Calculated properties

The (11-20) facet of wurtzite InP [P63mc, hexagonal] (6.3 Å thick layer) was studied in DFT-r2SCAN, where its electron affinity (EA) equals 4.13 eV. In experiments on InP (F-43m), the electron affinity is 4.4 eV (approximate value). Within PET-MAD-S 1.6+D3(BJ) (machine-learned potential), the (010) facet of Li5AlO4 [Pmmn, orthorhombic] (12.8 Å thick layer) is found to have a γ_surf of 1.42 J/m². A nanosheet of As2Te3 [C2/m, monoclinic] (3L) was studied in PBEsol+D3, where its ionization potential (IP) equals 4.78 eV. Within DFT-PBEsol, the (11-20) facet of PtSeTe [P3m1, trigonal] (7.8 Å thick layer) is found to have a WF of 5.08 eV. InGaAs2 [P3m1] was studied in DFT-HSE06, where its theoretical largest energy gap near the Fermi level equals 0.300 eV and its theoretical E_LUMO − E_HOMO equals 0.300 eV. In the lab, Ga0.5In0.5As (alloy) shows a band gap of 0.8 eV (polycrystal, 100 K, direct, n = 5e16 to 2.5e18 cm-3, photoconductivity). The point defect V_{Mg}× in KMgScN2 [P-4m2, tetragonal] (vs. pure elements, 40 atoms/cell) was studied in optB88-vdW (remark: doubtful: it includes the strain energy of another functional's geometry), where its formation energy equals 4.45 eV. GaCl3 [C2/m, monoclinic] was studied in PBE+D3(BJ), where its theoretical band gap equals 3.53 eV. Within DFT-PBEsol, ZrSiC2 [R3m, rhombohedral] is found to have a ΔEf of 0.03 eV atom⁻¹. C substituting for N in WMoN2 [P63/mmc] (1 in 16) was studied in PET-MAD-S 1.6 (machine-learned potential), where its energy of substitution equals 0.34 eV. Bi2SbAsSeTe5 [Pm, monoclinic] was studied in PET-OMAD-S+D3(BJ) (machine-learned potential), where its isotropic shear modulus μ (Hill approximation) equals 18.88 GPa, its Young's modulus (Voigt–Reuss–Hill average) equals 49.91 GPa, its maximum zone-centre phonon frequency ω_max of the modelled cell equals 167.6 1/cm, its energy of mixing ΔE_mix (reference states: Bi2Sb2SeTe5 and Bi2As2SeTe5, both in space group P2/m) equals -1.747 meV per atom and its νH equals 0.322. A nanosheet of WSSe [Cm, monoclinic] (1 layer thick) was studied in rev-vdW-DF2, where its cleavage energy Ecl equals 0.35 J/m². Sr2CuWO6 [I4/m] was studied in vdW-DF-cx (remark: doubtful), where its density of electronic states g(E) within roughly 0.4 eV on either side of the Fermi level equals 0.323 states/eV per atom. Within DFT-PBE, the (100) facet of NbTi [Cmmm, orthorhombic] (9.7 Å thick layer) (remark: doubtful: it includes the strain energy of another functional's geometry) is found to have a γ_surf of 1.91 J/m². A nanosheet of Cu3SnO4 was studied in PBE+D3, where its density of electronic states g(E) within roughly 0.4 eV on either side of the Fermi level equals 0.440 states/eV per atom. Within revPBE, La6YLuO12 [R-3, rhombohedral] (remark: doubtful: it includes the strain energy of another functional's geometry) is found to have an energy of mixing ΔE_mix (reference states: La3YO6 and La3LuO6, both in space group R-3) of 4.974 meV per atom. CoNi2Cl5Br [Cm, monoclinic] was studied in vdW-DF2, where its theoretical band gap equals 0.65 eV. Within EAM (force field), Ni3Al4 [C2/m, monoclinic] is found to have an average volume per atom of 13.9 Å^3/atom. The (001) facet of rock-salt PbSe [Fm-3m, cubic] (9.2 Å thick layer) was studied in DFT-r2SCAN, where its electron affinity (EA) equals 3.55 eV. In experiments on PbSe (Fm-3m), the electron affinity is 4.2 eV. SrGaSiH [P3m1, trigonal] was studied in rSCAN, where its theoretical band gap equals 0.72 eV. The point defect Sn_{In} (site 1 of 2) in InGaP2 [R3m, rhombohedral] (1 in every 8 substituted) was studied in PW91 (remark: doubtful: it includes the strain energy of another functional's geometry), where its energy of substitution equals 0.97 eV. Within DFT-PBE, Sc2AlGaO6 [R3, rhombohedral] (remark: doubtful: it includes the strain energy of another functional's geometry) is found to have an energy of mixing ΔE_mix (reference states: ScGaO3 and ScAlO3, both in space group R32) of -2.345 meV per atom. A nanosheet of InGaS2 [R3m, rhombohedral] (4L) was studied in PBE+D3(BJ) (remark: doubtful), where its ionization potential (IP) equals 5.18 eV. A nanosheet of Sb2SSeTe [R3m, rhombohedral] (3L) was studied in DFT (LDA) (remark: doubtful: the gap is so narrow that the bands may be crossed or inverted), where its theoretical band gap equals 0.14 eV. The point defect Hg_{Li} in NaLiNb2O6 [R3, rhombohedral] (1 in every 4 substituted) was studied in DFT-PBEsol (remark: doubtful: a missing or small moment may come from starting with too little spin, or none), where its net spin magnetisation per cell equals 0.000 μB and its maximum local spin moment equals 0.000 μB.